[r²SCAN] AlN (aluminum nitride): Frohlich binding (hole) = 172 meV, Frohlich binding (electron) = 80 meV
[r²SCAN] SrSiO3 [P-1]: Frohlich binding (hole) = 492 meV, Frohlich binding (electron) = 149 meV
[r²SCAN] hexagonal perovskite Nb4Ba5O15: Frohlich binding (hole) = 446 meV, Frohlich binding (electron) = 218 meV
[r²SCAN] Pt2CuS4 [P2/m, monoclinic]: Frohlich binding (hole) = 2 meV, Frohlich binding (electron) = 1 meV
[r²SCAN] ScAlN2 [Pmc21]: Frohlich binding (hole) = 131 meV, Frohlich binding (electron) = 169 meV
[r²SCAN] pseudobrookite magnesium dititanate: Frohlich binding (hole) = 248 meV, Frohlich binding (electron) = 299 meV
[r²SCAN] ordered Ga0.25Al1.75O3 [R-3, rhombohedral]: Frohlich binding (hole) = 662 meV, Frohlich binding (electron) = 171 meV
[r²SCAN] roquesite (copper indium sulfide): Frohlich binding (hole) = 17 meV, Frohlich binding (electron) = 5 meV
[r²SCAN] AlZnPS [R3m, rhombohedral]: Frohlich binding (hole) = 32 meV, Frohlich binding (electron) = 25 meV
[r²SCAN] Mg2SiSe4 [Pnma, orthorhombic]: Frohlich binding (hole) = 56 meV, Frohlich binding (electron) = 42 meV
[r²SCAN] beta-magnesium molybdate: Frohlich binding (hole) = 343 meV, Frohlich binding (electron) = 349 meV
[r²SCAN] BaSi6ON8 [Imm2, orthorhombic]: Frohlich binding (hole) = 244 meV, Frohlich binding (electron) = 161 meV